Simulation summary

bond-order (force field) gives rhombohedral Cd1 Te2 Zn1 in R3m (-3% equibiaxial strain in (0001)) a volume of 29.5 Å³ per atom.
r2SCAN+D3(BJ) predicts that orthorhombic Re1 S8 Ti1 V2 in Pmm2 (ordered, space group Pmm2, 0% unlike pairs) has a volume of 17.8 Å³ per atom.